Formula, Symmetry, Case, Theory, Remark, Result
transition state of the gas-phase reaction HfCp2Cl2 + Si(OH)2(OSiH3)2 → Hf(OSi(OH)(OSiH3)2)CpCl2 + CpH, -, singlet path; second reactant: a molecular model of a geminal silanol; surface modeled: silica, ωB97X-D3(BJ), -, magnitude of the imaginary frequency 1241 cm-1; total Hirshfeld charge on the first reactant's atoms 0.15 e
alpha-Al2O3, -, "copper replacing aluminum, charge +1, spin 1/2, about C1 symmetry, nucleus: O with 3 Al at 1.87 to 1.99 Å and 1 Cu at 1.96 Å, 1.96 Å from the atom with the most spin", HSE06, -, isotropic ¹⁷O hyperfine coupling a -32.9 MHz; axial ¹⁷O hyperfine coupling b (A∥ = a + 2b) -21.1 MHz; quadrupole coupling eQVzz/h of ¹⁷O -5.07 MHz; field-gradient asymmetry η 0.56; net spin on the atom (in its Voronoi cell) 0.117 electrons; net s spin on the atom (in its PAW sphere) 0.005 electrons
"(001)-(2×1) surface of Si with a Ge surface layer one atom thick, clean away from the reaction site", -, "reaction Cl* + H* → HCl(g) (recombinative desorption) at neighbouring atoms of two dimers in one row (Ge-Cl and Ge-H), surface supercell of 2.36 nm²", RPBE//r2SCAN+rVV10, r2SCAN+rVV10 missed its lab check on barriers, "activation barrier 1.13 eV; reverse barrier (from the adsorbed products) 0.01 eV; overall barrier (largest rise from any state to a later one, desorption included) 1.14 eV"
reaction Sc(Me-amd)Cp2(g) + 4 Al(CH3)3(g) → Al3Sc(s) + AlCp(g) + CpH(g) + CH3NCCH2(g) + 6 C2H4(g) + HCN(g) + 7 H2(g), -, "Me-amd: N,N'-dimethylacetamidinate", r2SCAN+rVV10//rev-vdW-DF2, "this method missed its lab check, putting depositions too far uphill", electronic reaction energy 14.50 eV; reaction free energy with each gas at 1 bar (200 °C) 6.52 eV; reaction free energy with each gas at 1 bar (300 °C) 5.15 eV; reaction free energy with each gas at 1 bar (400 °C) 3.78 eV
TiN(001)/amorphous SiO2/TiN(001) with an excess of 1.7 O atoms nm⁻², -, O atom (bonded to 2 Si at 1.62 to 1.64 Å with an angle of 142°; 3.5 Å into the amorphous SiO2 from the electrode's outer plane) in a stack, PBEsol ΔSCF on r2SCAN geometries, atoms' shifts narrowly missed their lab check; one small model of the interface; the oxide's binding energies are probably too high, "core-level O 1s binding energy (from the Fermi level, calibrated to one measured line) 532.74 eV"
O-vacancy defect near the interface of an amorphous HfO2 film on amorphous In2O3, -, "depth in a-HfO2 = 2.0 Å, relative to interface 1", TASK, one site in one model; one charge is only metastable; a lower structure may be missing; the same calculation in HSE06 missed its lab check, transition level above valence band of amorphous In2O3 (+2/0) 2.66 eV
bilayer of WSSe (S-W-Se from the bottom) sliding from AbA BcB to AbA CaC stacking, -, "site letters run upward through the stack, cations lowercase and anions uppercase", r2SCAN+rVV10, -, lattice constant (fixed at the lone layer's) 3.237 Å
H_i in a-In-Zn-O (In:Zn = 5:1), -, mean of the samples, r2SCAN + transition-state theory, "a learned potential made the glass; the activation energy is too high, to judge by measurements", "log10 of the defect's diffusivity in cm²/s (charge +1, at 100 °C) -17.2; log10 of the defect's diffusivity in cm²/s (charge +1, at 200 °C) -13.9; log10 of the defect's diffusivity in cm²/s (charge +1, at 300 °C) -11.8; log10 of the defect's diffusivity in cm²/s (charge +1, at 400 °C) -10.3"
wurtzite GaN, -, "fluorine in an interstitial position paired with a missing gallium atom, charge +1, spin 3/2, about C3v symmetry, nucleus: Ga with 4 N at 1.94 to 1.96 Å, 4.71 Å from the atom with the most spin, mean of 6 alike", r2SCAN on HSE06 geometries, a state with opposed spins is lower; the ground state is unsure, quadrupole coupling eQVzz/h of ⁶⁹Ga 2.33 MHz; net spin on the atom (in its Voronoi cell) 0.004 electrons
ordered In0.75Al0.25As, P-43m, "sodium replacing indium, atomically ordered alloy", DD-RSH-CAM, a charge may not be stable; a further charge may be stable, highest stable charge 2 e
non-crystalline In–Ga–Zn oxide with [In]:[Ga]:[Zn] = 1:1:4, -, "O atom (neighbours Zn at 1.92 Å (which has 4 O), Zn at 1.97 Å (4 O), In at 2.09 Å (4 O), In at 2.34 Å (6 O); 2.88 Å from the defect) at an O vacancy holding one H (charge +1; as H on metal; the missing O was bonded to 1 In, 1 Ga and 2 Zn; nearest metals Ga at 1.9 Å, Zn at 2.0 Å, In at 2.5 Å, Zn at 2.6 Å and Zn at 3.3 Å)", LAK on r2SCAN geometries, such values missed their lab check; a learned potential made the glass, quadrupole coupling C_Q of ¹⁷O 4.16 MHz; field-gradient asymmetry η 0.30
cubic BAs, F-43m, "interstitial H, in its lowest form at each charge", DD-r2SCAN, not checked against measurements, "relaxation volume (charge -1, Fermi level at the valence band top) 6.6 Å³; relaxation volume (charge -1, Fermi level at the conduction band bottom) 7.6 Å³; slope of the formation energy with tensile biaxial strain in the (001) plane (charge -1, Fermi level at the valence band top) -92 meV/%; slope of the formation energy with tensile strain under uniaxial stress along [110] (charge -1, Fermi level at the valence band top, minimum over orientations) -70 meV/%; slope of the formation energy with tensile strain under uniaxial stress along [110] (charge -1, Fermi level at the valence band top, maximum over orientations) -21 meV/%"
amorphous-phase Ga2O3, -, "O atom (neighbours Ga at 1.86 Å (which has 4 O), Ga at 1.87 Å (3 O), Ga at 1.91 Å (4 O); 3.36 Å from the defect) at an O vacancy holding one H (charge 0; as H on metal; the missing O was bonded to 3 Ga; nearest metals Ga at 1.7 Å, Ga at 2.0 Å, Ga at 2.2 Å, Ga at 3.0 Å and Ga at 3.4 Å)", r2SCAN, not checked against measurements; a learned potential made the glass; this form is never the stable one in HSE06, isotropic ¹⁷O hyperfine coupling -71.8 MHz; principal ¹⁷O hyperfine value (smallest in size) -59.3 MHz; principal ¹⁷O hyperfine value (middle in size) -59.5 MHz; principal ¹⁷O hyperfine value (largest in size) -96.6 MHz
interstitial H in amorphous In-Zn oxide (In:Zn = 1:5), -, "150-atom sample no. 6, Fermi level at the conduction band minimum, against ½H2", HSE06 (relaxed in HSE06), a learned potential made the glass; not checked against measurements, "formation energy at the most stable site (charge +1) -1.01 eV; formation energy at the most stable site (charge -1, counting only the hydride at -1) 0.54 eV"
"H atom transfer from adsorbed CH2NH to the Al-terminated RuAl(100) surface, leaving CH2N*", -, -, harmonic transition-state theory on rev-vdW-DF2, this method missed its lab check on barriers, "log10 of the forward rate constant in s⁻¹ (200 °C) -2.7; log10 of the forward rate constant in s⁻¹ (300 °C) 0.1; log10 of the forward rate constant in s⁻¹ (400 °C) 2.1; log10 of the backward rate constant in s⁻¹ (300 °C, per site at unit coverages) 0.8; log10 of the reaction probability per collision from the gas (300 °C) -2.6"
Cl impurity in the Σ5 (001) twist GB of fcc Ir, -, solute concentration at the boundary of 1 atom/0.74 nm², RPBE, only its sign in r2SCAN was checked against measurements, Rice-Wang change in the work of separation per solute atom (negative if embrittling) (solute left where the cleavage finds it) -4.01 eV